We ran r2SCAN meta-GGA on a neutral oxygen vacancy in rokühnite (H$_4$FeO$_2$Cl$_2$) (supercell of 36 atoms) and found that its total spin moment per cell is 16 Bohr magnetons and its maximum atom-resolved spin moment is 3.659 Bohr magnetons.
When a neutral tin vacancy (site 1 of 4) in ordered SnS$_{0.25}$Se$_{1.75}$ [Pm] (24-atom supercell, elemental reference states) is calculated with DFT-LDA, the formation enthalpy is 2.46 eV.
When a neutral Sb-on-Se antisite (next to 3 Sb) in a sheet of BiSbSe3 (under +1.5% of biaxial strain in its plane, 35-atom cell) is calculated with DFT (PBEsol), the thickness t measured between outermost atomic centres is 7.170 Å, the average outward displacement of the defect's nearest neighbors is -0.061 Å and the largest host-atom relaxation distance is 0.085 Å.
We ran MACE-MPA-0 (machine-learned potential) on MnCoPt3Ni3 [P4mm] and found that its ΔH$_f$ is -0.12 eV per atom.
When CaF2-type NiSi$_2$ is calculated with WC, the N(E) within ~0.2 eV of E$_F$ is 0.297 states/eV per atom and the average Fermi velocity is 6.627 10⁵ m/s.
When a neutral arsenic-on-phosphorus antisite (next to 4 Al) in ordered In$_{0.2}$Al$_{0.8}$P$_{0.6}$As$_{0.4}$ [R3m] (40-atom supercell, elemental reference states) is calculated with PET-OMat-S (machine-learned potential), the formation enthalpy is 0.24 eV.
We ran DFT-LDA on a LiBC(11$\bar{2}$0) slab [P6$_3$/mmc] (film 6.9 angstroms in thickness) (remark: doubtful: it includes the strain energy of another functional's geometry) and found that its surface energy per unit area is 3.14 J m⁻².
We ran DFT (PBEsol) on a PbCdS$_2$(100) slab [Pmn2$_1$] (film 7.7 angstroms in thickness) and found that its ionization potential (IP) is 5.27 eV.
We ran DFT (PBEsol) on a carbon atom occupying a boron lattice site (site 2 of 2) in ScNbB$_4$ [Pmmm] (1 in every 16 substituted) (remark: doubtful: it includes the strain energy of another functional's geometry) and found that its substitution energy E$_{sub}$ is 1.41 eV.
When a neutral barium vacancy in rhombohedral BaTiO$_3$ ((0001)-oriented, in-plane biaxial strain of -1.6%, supercell size 35 atoms) is calculated with DFT (PBEsol), the total spin moment per cell is 2 Bohr magnetons and the maximum atom-resolved spin moment is 0.125 Bohr magnetons.
When a B1 GdN(110) slab (film 8.7 angstroms in thickness) is calculated with DFT (PBEsol), the N(E) within ~0.2 eV of E$_F$ is 0.159 states/eV per atom, the near-E$_F$ spin polarization is 85.13 % and the maximum atom-resolved spin moment is 6.852 Bohr magnetons.
When a WTeO$_6$(10$\bar{1}$0) slab [R$\bar{3}$] (film 4.4 angstroms in thickness) is calculated with r2SCAN meta-GGA (remark: doubtful: it includes the strain energy of another functional's geometry), the surface energy per unit area is 0.75 J m⁻².
When an ordered InP$_{0.5}$As$_{0.5}$(11$\bar{2}$0) slab [R$\bar{3}$m] (film 5.9 angstroms in thickness) is calculated with r2SCAN meta-GGA, the computed band gap E$_g$ is 0.00 eV.
We ran DFT (PBEsol) on an ordered W$_{0.5}$Mo$_{0.5}$N(11$\bar{2}$0) slab [P3m1] (film 8.7 angstroms in thickness) and found that its nearest-neighbor distance averaged over all atoms is 1.981 Å, its distance between the top and bottom atomic planes of the slab is 7.588 Å and its minimum distance between any two atoms is 1.926 Å.
We ran DFT (PBEsol) on a neutral palladium-on-cadmium antisite in Li$_2$CdPd [Fm$\bar{3}$m] (32-atom supercell, elemental reference states) and found that its formation enthalpy is -0.13 eV.
When a 2D slab of CrPt$_3$Se$_8$ [P2/m] (thickness of 2 layers) is calculated with HSE06 hybrid DFT, the maximum atom-resolved spin moment is 3.118 Bohr magnetons.
When a neutral arsenic vacancy in GaBAsSb [R3m] (28-atom supercell, elemental reference states) is calculated with DFT (PBE) (remark: doubtful: it includes the strain energy of another functional's geometry), the formation enthalpy is 2.11 eV.
We ran SevenNet-0 (machine-learned potential) on a zirconium atom occupying a cerium lattice site in fluorite CeO$_2$ (1 in every 8 substituted) and found that its substitution energy E$_{sub}$ is 0.73 eV.
We ran DFT (PBE) on an ordered Hg$_{0.5}$Zn$_{0.5}$S$_{0.5}$Se$_{0.5}$(11$\bar{2}$0) slab [P3m1] (film 4.0 angstroms in thickness) and found that its conduction band minimum below the vacuum level is 3.53 eV.
When a neutral oxygen vacancy (site 1 of 4) in ordered Ge$_{0.5}$Si$_{0.5}$O$_2$ [P2$_1$] (24-atom supercell, elemental reference states) is calculated with PBE+D3(BJ) (remark: doubtful: it includes the strain energy of another functional's geometry), the formation enthalpy is 5.05 eV.
When ordered Sn$_{0.5}$Ge$_{0.5}$ [P$\bar{3}$m1] is calculated with rVV10, the N(E) within ~0.4 eV of E$_F$ is 0.234 states/eV per atom.
We ran DFT (PBE) on a Pd(001) slab (film 17.7 angstroms in thickness) and found that its nearest-neighbor distance averaged over all atoms is 2.776 Å, its distance between the top and bottom atomic planes of the slab is 15.69 Å and its minimum distance between any two atoms is 2.768 Å.
We ran DFT (PBE) on SnC [C2/m] and found that its computed band gap E$_g$ is 0.00 eV.
When a 2D slab of r-BN (1L) is calculated with HSE06 hybrid DFT, the conduction band minimum below the vacuum level is 1.00 eV. When BN (cubic, F-43m) is measured, the electron affinity is -0.3 eV.
We ran PBE+D3(BJ) on a sheet of rhombohedral SbI3 [R-3] (2 layers) and found that its energy of cleavage is 0.22 J m⁻².
We ran DFT (PBE) on a HfZr$_2$N$_3$(010) slab [Immm] (film 9.1 angstroms in thickness) (remark: doubtful: it includes the strain energy of another functional's geometry) and found that its surface energy per unit area is 1.46 J m⁻².
When a rock-salt PbSe(001) slab (film 15.5 angstroms in thickness) is calculated with SevenNet-l3i5 (machine-learned potential), the surface energy per unit area is 0.18 J m⁻².
We ran r2SCAN+rVV10 on the (11-20) surface of TaPbSe2 [P-6m2] (3.4 Å film) (remark: doubtful) and found that its N(E) within ~0.2 eV of E$_F$ is 0.529 states/eV per atom.
We ran EAM (force field) on PdNi [Pmmn] and found that its Hill shear modulus is 43.73 GPa, its polycrystalline Young's modulus (Hill) is 120.1 GPa, its Poisson's ratio ν$_H$ in the Hill approximation is 0.373, its v$_L$ (polycrystal) is 4.551 km s⁻¹, its transverse acoustic velocity v$_T$ in polycrystalline form is 2.048 km s⁻¹ and its elastic Debye temperature θ$_D$ is 291.3 K.
We ran DFT (PBE) on ordered MoS$_{0.5}$SeTe$_{0.5}$ [P3m1] and found that its computed width of the largest electronic gap close to E$_F$ is 0.449 eV and its computed E$_{gap}$ (HOMO-LUMO) is 0.449 eV.
We ran DFT (PBEsol) on a B2 ScAg(110) slab [Pm$\bar{3}$m] (film 7.3 angstroms in thickness) and found that its computed band gap E$_g$ is 0.00 eV.
We ran DFT (PBEsol) on the (100) surface of Ca3Au [Pnma] (3.9 Å film) and found that its nearest-neighbor distance averaged over all atoms is 3.043 Å, its distance between the top and bottom atomic planes of the slab is 3.345 Å and its minimum distance between any two atoms is 2.950 Å.